Calculated properties

| compound | symmetry | functional | result |
|---|---|---|---|
| AlCr7VTa3 | P3m1 | DFT (r2SCAN) | principal component of the electric field gradient at the vanadium site -4.03 ×10²¹ V/m²; EFG asymmetry (V) 0.00; absolute value of the nuclear quadrupole coupling constant of vanadium 5.06 MHz; highest zero-field quadrupole resonance frequency of the V nuclei 1.09 MHz; principal component of the electric field gradient at the aluminum site 0.24 ×10²¹ V/m²; EFG asymmetry (Al) 0.00 |
| RhCrTi2 | P4/mmm | DFT (r2SCAN) | principal component of the electric field gradient at the titanium site -0.30 ×10²¹ V/m²; EFG asymmetry (Ti) 0.06; absolute value of the nuclear quadrupole coupling constant of titanium 1.77 MHz; highest zero-field quadrupole resonance frequency of the Ti nuclei 0.380 MHz; principal component of the electric field gradient at the chromium site -2.85 ×10²¹ V/m²; EFG asymmetry (Cr) 0.00 |
| ZnMn2(PO4)2 | C2/c | r2SCAN+U | principal component of the electric field gradient at the zinc site -2.43 ×10²¹ V/m²; EFG asymmetry (Zn) 0.82; absolute value of the nuclear quadrupole coupling constant of zinc 7.17 MHz; highest zero-field quadrupole resonance frequency of the Zn nuclei 1.95 MHz |
| Mo5W | C2/m | DFT (r2SCAN) | principal component of the electric field gradient at the tungsten site 1.00 ×10²¹ V/m²; EFG asymmetry (W) 0.44 |
| AuPtPdHf | I-4m2 | DFT (r2SCAN) | principal component of the electric field gradient at the hafnium site -6.51 ×10²¹ V/m²; EFG asymmetry (Hf) 0.00; absolute value of the nuclear quadrupole coupling constant of hafnium 531 MHz; highest zero-field quadrupole resonance frequency of the Hf nuclei 114 MHz; principal component of the electric field gradient at the palladium site 2.13 ×10²¹ V/m²; EFG asymmetry (Pd) 0.00 |
| Pd4Sr2As3P | P-4m2 | DFT (r2SCAN) | principal component of the electric field gradient at the strontium site -0.31 ×10²¹ V/m²; EFG asymmetry (Sr) 0.26; absolute value of the nuclear quadrupole coupling constant of strontium 2.26 MHz; highest zero-field quadrupole resonance frequency of the Sr nuclei 0.374 MHz; principal component of the electric field gradient at the phosphorus site -4.67 ×10²¹ V/m²; EFG asymmetry (P) 0.00 |
| C13H15ClN2O4 | P-1 | r2SCAN+rVV10 | principal component of the electric field gradient at the chlorine site 35.3 ×10²¹ V/m²; EFG asymmetry (Cl) 0.01; absolute value of the nuclear quadrupole coupling constant of chlorine 69.7 MHz; highest zero-field quadrupole resonance frequency of the Cl nuclei 34.8 MHz |
| Eu5SiO4Cl6 | C2/c | DFT (r2SCAN) | principal component of the electric field gradient at the silicon site -1.37 ×10²¹ V/m²; EFG asymmetry (Si) 0.11 |
| RbCO2N4 | C2/c | DFT (r2SCAN) | principal component of the electric field gradient at the carbon site 1.76 ×10²¹ V/m²; EFG asymmetry (C) 0.22 |
| Ga3Ti3Sc | P63/m | DFT (r2SCAN) | principal component of the electric field gradient at the scandium site 1.78 ×10²¹ V/m²; EFG asymmetry (Sc) 0.00; absolute value of the nuclear quadrupole coupling constant of scandium 9.47 MHz; highest zero-field quadrupole resonance frequency of the Sc nuclei 2.03 MHz; principal component of the electric field gradient at the titanium site -2.18 ×10²¹ V/m²; EFG asymmetry (Ti) 0.08 |
| NiTlO3 | Pnma | r2SCAN+U | principal component of the electric field gradient at the thallium site -14.6 ×10²¹ V/m²; EFG asymmetry (Tl) 0.47; principal component of the electric field gradient at the nickel site 0.44 ×10²¹ V/m²; EFG asymmetry (Ni) 0.96; absolute value of the nuclear quadrupole coupling constant of nickel 1.71 MHz; highest zero-field quadrupole resonance frequency of the Ni nuclei 0.978 MHz |
| ordered NaI0.75Br0.25 | P2/c | r2SCAN+rVV10 | principal component of the electric field gradient at the bromine site -1.19 ×10²¹ V/m²; EFG asymmetry (Br) 0.97; absolute value of the nuclear quadrupole coupling constant of bromine 8.86 MHz; highest zero-field quadrupole resonance frequency of the Br nuclei 5.08 MHz |
| K3AuBi2 | C2/c | r2SCAN+rVV10 | principal component of the electric field gradient at the bismuth site -73.6 ×10²¹ V/m²; EFG asymmetry (Bi) 0.99; absolute value of the nuclear quadrupole coupling constant of bismuth 751 MHz; highest zero-field quadrupole resonance frequency of the Bi nuclei 115 MHz |
| SnCdCa | P-62m | DFT (r2SCAN) | principal component of the electric field gradient at the calcium site 1.60 ×10²¹ V/m²; EFG asymmetry (Ca) 0.69; absolute value of the nuclear quadrupole coupling constant of calcium 1.58 MHz; highest zero-field quadrupole resonance frequency of the Ca nuclei 0.321 MHz; principal component of the electric field gradient at the cadmium site -3.49 ×10²¹ V/m²; EFG asymmetry (Cd) 0.28 |
| InKH | R-3m | r2SCAN+rVV10 | principal component of the electric field gradient at the potassium site -0.45 ×10²¹ V/m²; EFG asymmetry (K) 0.00; absolute value of the nuclear quadrupole coupling constant of potassium 0.658 MHz; highest zero-field quadrupole resonance frequency of the K nuclei 0.329 MHz; principal component of the electric field gradient at the indium site 9.37 ×10²¹ V/m²; EFG asymmetry (In) 0.00 |
| anticotunnite Na2S | - | DFT (r2SCAN) | principal component of the electric field gradient at the sulfur site 0.63 ×10²¹ V/m²; EFG asymmetry (S) 0.54; absolute value of the nuclear quadrupole coupling constant of sulfur 1.06 MHz; highest zero-field quadrupole resonance frequency of the S nuclei 0.557 MHz |